Mo$_2$PtTi$_3$(010) slab (Cmmm), 13.2 Å film by HSE06 (remark: doubtful: it includes the strain energy of another functional's geometry) -> specific surface energy 2.35 J/m2
Ti10Ga3As3 (P-62m), Hf substituting for Ti (next to 2 As, 3 Ga and 10 Ti), 1 in 20 by PBEsol -> DOS near E$_F$ (about ±0.4 eV) 0.750 states/eV per atom
CuInPd$_2$ (P4/mmm), iron-for-copper substitution, 1 in 8 by r²SCAN -> DOS near E$_F$ (about ±0.4 eV) 0.300 states/eV per atom, spin polarisation near the Fermi level -18.94 %, net spin magnetisation per cell 3.435 Bohr magnetons, maximum site-projected spin moment 3.380 Bohr magnetons
Cs4BeP2 (R-3m) by PBEsol -> conduction-band effective mass 0.33 m_0
Hf5MoRu4 (P4/mmm) by PET-OMat-S (machine-learned potential) -> Hill shear modulus 85.16 GPa, Hill-averaged Young's modulus 221.7 GPa, second-order elastic constant C$_{11}$ 338.6 GPa, second-order elastic constant C$_{12}$ 116.0 GPa, second-order elastic constant C$_{13}$ 107.7 GPa, second-order elastic constant C$_{33}$ 335.6 GPa
C$_9$Ru$_2$Ta$_{16}$ (C2/m), middle pair by r²SCAN -> minimum distance between the two ruthenium atoms 4.288 angstrom
Rh$_5$Ti$_6$V (C2/m) by r2SCAN+rVV10 -> DOS near E$_F$ (about ±0.4 eV) 0.836 states/eV per atom
CoK$_5$O$_2$Se (P4/mmm), arsenic-for-selenium substitution, 1 in 4 by PBEsol+DMFT -> max. long-lived d moment (PM state) 1.983 Bohr magnetons, largest unscreened (instantaneous) d-shell local moment 2.098 Bohr magnetons
CaHg2 (P6/mmm), (11-20) surface, 7.3 Å film by PBEsol -> theoretical bandgap 0.00 eV
AgGe$_3$La$_2$Ni$_4$ (C222) by PBEsol -> DOS near E$_F$ (about ±0.4 eV) 0.719 states/eV per atom
alpha-O$_4$TeV(001) slab, 18.1 Å film by optPBE-vdW -> E$_{vac}$ − E$_{VBM}$ 4.84 eV
Au$_2$MgY (P6$_3$/mmc) by r2SCAN-L -> DOS near E$_F$ (about ±0.2 eV) 0.636 states/eV per atom